{"compound": "V2Mn3Al", "space_group": "P4/mmm", "method": "r2SCAN+rVV10", "remark": "doubtful", "magnetic moment [μB per atom]": 0.69}
{"compound": "Y3Fe2B2N3", "space_group": "I4/mmm", "system": "(100) surface, 5.1 Å film", "method": "vdW-DF2", "magnetic moment [μB per atom]": 0.28}
{"compound": "TmCrO4", "space_group": "I4_1/amd", "method": "DFT (r2SCAN)", "magnetic moment [μB per atom]": 0.48}
{"compound": "Mn5Co6Si (001)", "space_group": "Immm", "system": "thickness t = 5.9 Å", "method": "DFT (r2SCAN)", "magnetic moment [μB per atom]": 2.28}
{"compound": "Fe2Co3Ni2", "space_group": "C2/m", "system": "(100) surface, 7.7 Å film", "method": "hybrid DFT (HSE06)", "magnetic moment [μB per atom]": 1.96}
{"compound": "Fe3Pt2Ni (010)", "space_group": "C2/m", "system": "thickness t = 7.9 Å", "method": "DFT-PBEsol", "magnetic moment [μB per atom]": 1.71}
{"compound": "Mg2Y4MnCrB2", "space_group": "I4/mmm", "method": "SCAN+rVV10", "magnetic moment [μB per atom]": 0.49}
{"compound": "MnPd2O6", "space_group": "P-31m", "method": "PBEsol+SOC", "magnetic moment [μB per atom]": 0.33}
{"compound": "Rh4Co", "space_group": "C2/m", "method": "optB88-vdW", "magnetic moment [μB per atom]": 0.35}
{"compound": "Co2NiAg (100)", "space_group": "I4/mmm", "system": "thickness t = 7.1 Å", "method": "DFT (r2SCAN)", "magnetic moment [μB per atom]": 1.17}
{"compound": "FeCo5Al6 (010)", "space_group": "Cmmm", "system": "thickness t = 6.0 Å", "method": "DFT (LDA)", "magnetic moment [μB per atom]": 0.22}
{"compound": "Co3Pt2Ni4", "system": "(100)-oriented film, film thickness ~11 Å, plane indexed on the ordered lattice, Cu replacing the outermost Ni atoms", "method": "DFT (r2SCAN)", "magnetic moment [μB per atom]": 1.04}
{"compound": "ScMnS2", "space_group": "P4/mmm", "method": "DFT-PBEsol", "magnetic moment [μB per atom]": 1.05}
{"compound": "Mg2MnI4Br2", "space_group": "C2/m", "method": "DFT (LDA)", "magnetic moment [μB per atom]": 0.56}
{"compound": "Ni3Fe (110)", "space_group": "P4/mmm", "system": "thickness t = 7.0 Å", "method": "HSE12s", "magnetic moment [μB per atom]": 1.55}
{"compound": "CoNi3Cu2", "space_group": "P3m1", "system": "(11-20) surface, 3.7 Å film", "method": "hybrid DFT (HSE06)", "magnetic moment [μB per atom]": 0.78}
{"compound": "Fe4Co3", "system": "(001)-oriented film, parent-cubic {100} orientation, thickness of about 10 Å, with replacement of the outermost iron by chromium", "method": "MS-B86bl", "magnetic moment [μB per atom]": 2.42}
{"compound": "Mn5CuGe2", "space_group": "Amm2", "method": "hybrid DFT (HSE06)", "magnetic moment [μB per atom]": 2.68}
{"compound": "Fe2Pd5 (001)", "space_group": "C2/c", "system": "thickness t = 7.0 Å", "method": "DFT-PBEsol", "magnetic moment [μB per atom]": 1.15}
{"compound": "Y2CrMoCSi2", "space_group": "Cm", "system": "(010) surface, 5.6 Å film", "method": "DFT-PBEsol", "magnetic moment [μB per atom]": 0.05}
{"compound": "FeIr8", "space_group": "I4/mmm", "system": "(110) surface, 11.4 Å film", "method": "DFT (r2SCAN)", "magnetic moment [μB per atom]": 0.30}
{"compound": "PtNi2Cu3 (11-20)", "space_group": "P3m1", "system": "thickness t = 7.8 Å", "method": "HISS", "remark": "doubtful: the run may have ended in a false, metastable or unconverged electronic or spin state", "magnetic moment [μB per atom]": 0.32}
{"compound": "CoPt4Ni (110)", "space_group": "P4/mmm", "system": "thickness t = 3.8 Å", "method": "DFT (r2SCAN)", "magnetic moment [μB per atom]": 0.84}
{"compound": "Fe2Pt2Pd5", "space_group": "C2/m", "method": "hybrid DFT (HSE06)", "magnetic moment [μB per atom]": 1.02}
{"compound": "ZrVS2Se2", "space_group": "P2/m", "system": "atomically thin sheet, number of layers: 1", "method": "rev-vdW-DF2", "magnetic moment [μB per atom]": 0.18}
{"compound": "CsCl-type UAs (110)", "system": "thickness t = 14.6 Å", "method": "HSEsol", "magnetic moment [μB per atom]": 1.46}
{"compound": "PuNiC2", "space_group": "Amm2", "method": "PBEsol+SOC", "magnetic moment [μB per atom]": 1.19}
{"compound": "RhNi3", "space_group": "P6_3/mmc", "method": "r2SCAN-L", "magnetic moment [μB per atom]": 0.78}
{"compound": "NaGdSe2", "space_group": "R-3m", "method": "PBEsol+D3(BJ)+U+SOC", "magnetic moment [μB per atom]": 1.74}
{"compound": "ScGa2CrO6", "space_group": "R3", "method": "mBJ", "magnetic moment [μB per atom]": 0.30}
{"compound": "SrCuMnGe2", "space_group": "I-4m2", "method": "HISS", "magnetic moment [μB per atom]": 0.81}
{"compound": "Fe5Co3B8", "space_group": "Cm", "method": "OFR2", "magnetic moment [μB per atom]": 0.35}